{"compound": "ordered Hf0.5Zr0.5O2", "space_group": "Pc, #7", "system": "Mg–W defect pair (MgHf–WHf), polar orthorhombic phase, Hf and Zr in alternate (001) planes, charge +1, spin 1/2, about C1 symmetry, nucleus: Hf with 7 O at 2.02 to 2.28 Å, 2.28 Å from the atom with the most spin", "method": "HSE06 hybrid DFT", "remark": "the isotropic part lacks core polarization", "¹⁷⁷Hf A-tensor eigenvalue of smallest magnitude [MHz]": -13.4, "principal component of A(¹⁷⁷Hf) with the second-largest magnitude [MHz]": -14.3, "largest-magnitude principal value of the ¹⁷⁷Hf hyperfine tensor [MHz]": -16.4}
{"compound": "C dangling bond (backed by three Si, a C adatom on the hollow site) with added H near the interface of SiO2 on the polar faces of 4H-SiC (model 3)", "system": "d = 0.4 Å into a-SiO2 from interface 1, 4H-SiC(0001) Si face / a-SiO2", "method": "HSE06 hybrid DFT", "remark": "one site in one model", "M_tot (spin) for charge state 0 [Bohr magnetons]": 0.00}
{"compound": "α-alumina", "system": "Cl–Y defect pair (ClO–YAl), global-minimum configuration found for each charge state", "method": "r2SCAN meta-GGA", "remark": "not checked against measurements", "lowest eigenvalue of the elastic dipole tensor in charge state +1, with the Fermi level at the VBM (positive for lattice expansion) [eV]": 27.4, "second-largest principal value of the elastic dipole tensor Pij at q = +1 with the Fermi level at the valence band edge (positive sign for expansion) [eV]": 39.7, "most positive principal value of the elastic dipole tensor for charge state +1, Fermi level pinned at the VBM (positive for an expansive defect) [eV]": 44.7}
{"compound": "gallium arsenide (GaAs)", "system": "Zn–Li defect pair (Zn_Ga–Li_i), global-minimum configuration found for each charge state", "method": "HSE06 hybrid DFT", "relaxation volume in charge state 0 [Å³]": 7.1, "min. slope of formation energy vs. (001) biaxial tensile strain across orientational variants of the defect, charge 0 [meV/%]": -38, "max. slope of formation energy vs. (001) biaxial tensile strain across orientational variants of the defect, charge 0 [meV/%]": -36, "strain derivative of the defect formation energy for uniaxial stress along [110] (tensile strain positive), charge state 0, minimum over defect orientations [meV/%]": -20, "highest slope of formation energy vs. tensile strain among defect orientations, uniaxial stress along [110], charge 0 [meV/%]": -18}
{"compound": "MgZnO2 (Pmc21) with Al on 12.5% of the Mg sites (2.6×10²¹ cm⁻³)", "system": "ordered alloy, periodic array of neutral dopants, at the undoped r2SCAN lattice, no spin-orbit coupling", "method": "TASK on r2SCAN geometries", "remark": "not checked against measurements", "Fermi level position with respect to the conduction band edge (EF − Ec) [eV]": 1.495}
{"compound": "a free-standing (101) film of 6 cation layers cut from polar orthorhombic (Pca21) ZrO2", "system": "polar axis c, with 3 H2O taken up on each face and 1 × (H⁺ taken off on the positive face and H⁺ added on the negative face) per 37 Å² cell", "method": "LDA on r2SCAN+rVV10 geometries", "remark": "not checked against measurements; the bare film is only metastable", "cumulative H2O adsorption energy per cell on the initially bare film (negative if energetically favoured) [eV]": -10.933}
{"compound": "zirconium silicate (ZrSiO4)", "space_group": "I41/amd, #141", "system": "F–H defect pair (F_O–H_i), charge 0, C1 symmetry, atom: the defect's H, with 1 Si as neighbours", "method": "r2SCAN meta-GGA", "Einstein wavenumber ν̃_E in the stiffest direction with the remaining atoms held fixed [cm^-1]": 2309, "middle principal Einstein frequency of the atom with the rest of the lattice held fixed [cm^-1]": 1344, "single-atom vibrational frequency in the softest direction with all other atoms frozen [cm^-1]": 738}
{"compound": "amorphous In-Ga-Zn oxide (In:Ga:Zn = 3:1:1)", "system": "O atom (bonded to 3 In and 1 Zn; 3.03 Å from the defect) at an O vacancy (charge 0; the missing O was bonded to 4 In; nearest metals In at 1.9 Å, In at 2.3 Å, In at 2.6 Å, In at 2.6 Å and In at 2.8 Å)", "method": "r2SCAN meta-GGA", "remark": "such values missed their lab check; a learned potential made the glass; it may ionize in a larger cell", "C_Q (e²qQ/h) of ¹⁷O [MHz]": -1.26, "quadrupole asymmetry parameter η": 0.17}
{"compound": "Ni2Al3", "space_group": "P-3m1, #164", "system": "Sb substituting for Al (SbAl), most stable of the symmetry-inequivalent sites", "method": "RPBE on r2SCAN geometries", "remark": "not checked against measurements", "solution energy of Sb relative to bulk Sb and bulk Al [eV]": 0.88}
{"compound": "amorphous In-Ga mixed oxide with a molar In-to-Ga ratio of 2:1", "system": "O atom (bonded to 3 In and 1 Ga; 3.93 Å from the defect) at an O vacancy (charge 0; the missing O was bonded to 3 In; nearest metals In at 1.7 Å, In at 2.0 Å, In at 2.2 Å, In at 3.2 Å and In at 3.3 Å)", "method": "HSE06 on r2SCAN geometries", "remark": "such values missed their lab check; a learned potential made the glass", "C_Q (e²qQ/h) of ¹⁷O [MHz]": -3.30}
{"compound": "clean (110)-oriented InP surface", "system": "reaction Si2H6(g) → SiH3* + SiH3* (dissociative adsorption; SiH3 goes to the In atom and SiH3 to the P atom) at two top atoms that face each other across a trough (bare In and bare P), in-plane supercell area of 1.47 nm²", "method": "transition-state theory on RPBE//r2SCAN+rVV10", "remark": "r2SCAN+rVV10 missed its lab check on barriers", "log10 of the gas-surface reaction rate per available site (s⁻¹) at a reactant partial pressure of 1 Torr and 400 °C": -7.5, "log10 of the gas-surface reaction rate per available site (s⁻¹) at a reactant partial pressure of 1 Torr and 550 °C": -5.8, "log10 of the gas-surface reaction rate per available site (s⁻¹) at a reactant partial pressure of 1 Torr and 700 °C": -4.6}
{"compound": "m-hafnium oxide", "system": "La–La defect pair (LaHf–LaHf), charge -1, spin 1/2, about C1 symmetry, nucleus: O with 2 Hf at 2.08 to 2.12 Å and 2 La at 2.38 to 2.39 Å, 2.52 Å from the atom with the most spin", "method": "r2SCAN on HSE06 geometries", "remark": "this charge is never the stable one; in a test radical the isotropic part was over 25% off the all-electron value", "¹⁷O hyperfine coupling (Axx + Ayy + Azz)/3 [MHz]": -8.73, "uniaxial hyperfine constant b of the oxygen-17 nucleus (A∥ = a + 2b) [MHz]": -9.78}
{"compound": "bare wurtzite ZnO(10-10)", "system": "surface Zn atom (bonded to 3 O, and to Cl of the adsorbate; level with the adsorbate-free surface's top heavy atom; one of 3 alike) beside the adsorbed product of the step SiCl3* → SiCl2* + Cl* (earlier: Si2Cl6 dissociates at its bond to SiCl3; SiCl3 = trichlorosilyl), coverage 0.75 per nm²", "method": "HSE06 ΔSCF on r2SCAN+rVV10 geometries", "remark": "its lab check passed, but had no case like this; its calibration, in a metal, may not carry over; the product may have lower forms", "Zn 2p3/2 binding energy (referenced to the vacuum level of the adsorbate-free surface, calibrated to one measured line) [eV]": 1026.40}
{"compound": "polar orthorhombic (Pca21) HfO2 with Gd on 12.5% of the cation sites and compensating vacancies on 3.12% of the O sites", "system": "(111) film at 0% biaxial strain, one quasi-random Hf28Gd4O62 cell, uniform polarization reversal through the tetragonal structure", "method": "r2SCAN+rVV10", "remark": "not checked against measurements; the tetragonal structure is distorted", "ferroelectric switching barrier [meV per formula unit]": 45.1, "energy difference between the reversed and initial states at fixed dopant positions [meV per formula unit]": 40.8, "spontaneous polarisation along c, taken as half the switched charge [μC/cm²]": 37.1, "spontaneous polarisation normal to the film surface, Ps,⊥ [μC/cm²]": 21.6}
{"compound": "β-gallium oxide", "system": "N–Li defect pair (N_O–Li_i), charge +1, spin 1/2, on the O site with 3 Ga at a mean 1.87 Å, about C1 symmetry, nucleus: Ga with 4 O at 1.82 to 1.88 Å, 3.41 Å from the atom with the most spin", "method": "HSE06 hybrid DFT", "remark": "the isotropic part lacks core polarization", "⁶⁹Ga principal hyperfine coupling constant (smallest in magnitude) [MHz]": -5.58, "intermediate-magnitude principal value of the ⁶⁹Ga hyperfine tensor [MHz]": -6.73, "⁶⁹Ga A-tensor eigenvalue of largest magnitude [MHz]": -6.73}
{"compound": "cubic boron nitride", "system": "Mn substituting for B (MnB), charge -1, spin 5/2, about Td symmetry, nucleus: N with 4 B at 1.56 to 1.59 Å, 3.0 Å from the atom with the most spin, mean of 12 alike", "method": "DD-PBE0 on HSE06 geometries", "¹⁴N isotropic hyperfine coupling constant [MHz]": 0.43, "¹⁴N anisotropic hyperfine constant b (A∥ = a + 2b) [MHz]": 0.22, "CQ(¹⁴N) [MHz]": -0.20, "net spin within the atom's Voronoi cell [electrons]": 0.007}
{"compound": "the reaction cyclo[C(CH3)(O)CHCCCH]* → CH3C(O)CHCCCH* on Rh(100)", "method": "rev-vdW-DF2", "dTS(C–C) of the breaking bond [Å]": 2.26, "rigid-slab imaginary frequency at the first-order saddle point, given as a positive number [cm^-1]": 421, "net QTAIM charge on the adsorbate in the transition state [e]": -0.71, "zero-point energy contribution to the forward activation barrier [eV]": -0.10}
{"compound": "vitreous SrTiO3", "system": "reaction Sr-O + NH3 → Sr-NH2 + H-O of one molecule with one Sr-O bond, at one 2.5 Å bond picked as typical, with the attacked Sr bonded to 8 O, and the leaving O to 1 Ti and 4 Sr at angles of 87°, 95°, 104° and 105° to the bond", "method": "r2SCAN on r2SCAN+rVV10 geometries", "remark": "barely checked against measurements; a learned potential made the glass; other bonds change too; probably about 0.2 eV too low, to judge by coupled cluster on molecules; the search is unsure in glasses with a metal; the attacked bond doesn't fully break", "relative TS energy ΔETS (w.r.t. the gas-phase reactant and guest-free glass) [eV]": 2.06}
{"compound": "β-Si3N4(0001) with 6.0 NH2 and 6.0 NH per nm²", "system": "etch step (*N)2(*NH)SiF + HF(g) + H2O(g) → (*N)2SiF2···*NH2 + H2O(g) (HF adding across the Si-N back bond (to *NH), with H2O as the proton's relay; biaxially strained by -4%), 1.38 nm² cell", "method": "r2SCAN+rVV10", "remark": "other bonds change too", "ΔZPE‡ (relative to the adsorbed state) [eV]": 0.03, "change in zero-point energy from the separated reactants to the transition state [eV]": 0.17, "ZPE(separated products) − ZPE(separated reactants) [eV]": 0.14}
{"compound": "HfO2/SiO2 gate stack on Si0.75Ge0.25(001) biaxially strained to Si", "system": "Si atom (bonded to 1 H at 1.48 Å, 2 Si at 2.32 to 2.33 Å and 1 Ge at 2.38 Å; bonded to the added H; 1.6 Å into the Si0.75Ge0.25 from the Si0.75Ge0.25/SiO2 interface at the channel's upper face) at a Si vacancy with added 2 H (charge 0; 2.5 Å into the Si0.75Ge0.25 from the Si0.75Ge0.25/SiO2 interface at the channel's upper face) in a stack", "method": "PBEsol ΔSCF on HSE06 geometries", "remark": "atoms' shifts narrowly missed their lab check; one small model of the interface; the alloy is an ordered stand-in; the frozen core made Si's shifts 12% too large in test molecules", "Si 2p chemical shift relative to the same atom in the absence of the defect [eV]": -0.10, "contribution of initial-state effects to the silicon 2p XPS shift compared with the same atom without the defect [eV]": -0.25, "core-hole screening contribution to the Si 2p shift with respect to the same atom in the absence of the defect [eV]": 0.15}
{"compound": "amorphous InGaZnO_x (In/Ga/Zn molar ratio 2/3/1)", "system": "15 O atoms (those within 4 Å of the defect) at an O vacancy holding two H (charge 0; as two H on metals; the missing O was bonded to 1 In and 2 Ga; nearest metals Ga at 2.0 Å, In at 2.1 Å, Ga at 2.5 Å, In at 3.0 Å and Ga at 3.4 Å)", "method": "r2SCAN meta-GGA", "remark": "not checked against measurements; a learned potential made the glass", "average initial-state O 1s BE shift vs. the same atoms in the defect-free cell [eV]": -0.01}
{"compound": "4H-silicon carbide", "space_group": "P63mc, #186", "system": "complex formed by F substituting for C and vanadium substituting for Si, 4H polytype, charge +1, spin 3/2, on the hexagonal site of C and the quasi-cubic site of Si, about C1 symmetry, nucleus: F with 2 Si at 1.91 Å and 1 V at 2.05 Å, part of the defect, 2.05 Å from the atom with the most spin", "method": "HSE06 hybrid DFT", "remark": "this charge is never the stable one; a state with opposed spins is lower; the ground state is unsure", "net spin within the atom's Voronoi cell [electrons]": 0.144, "net s-electron spin within the atom's projector augmented-wave sphere [electrons]": 0.009, "p-projected spin magnetization within the atom's PAW sphere [electrons]": 0.029}
{"compound": "F on O's site in amorphous In-Ga oxide (In:Ga = 1:2)", "system": "at an O site originally bonded to Ga at 1.78 Å, In at 2.05 Å, In at 2.12 Å", "method": "HSE06 hybrid DFT", "remark": "a learned potential made the glass; not checked against measurements; one site in one model", "Fermi level, counted upwards from the conduction band minimum, at which the ion takes two electrons and parts into a neutral O vacancy and a distant ion (charge +1) [eV]": 0.23}
{"compound": "planar-constrained hexagonal h-AlN with 4.17% of the cations replaced by B and 4.17% by La", "system": "fully relaxed, single Al44B2La2N48 SQS", "method": "r2SCAN+rVV10", "remark": "not checked against measurements", "a [Å]": 3.320, "c [Å]": 4.250}